formula, symmetry, case, method, remark, result
Ba6PdAg5, C2/m, -, r2SCAN meta-GGA, -, N(E) within ~0.4 eV of EF 0.770 states/eV per atom
ScTi5Co6, Immm, "(001) surface, 18.9 Å film", r2SCAN meta-GGA, doubtful, E_vac − EF 4.27 eV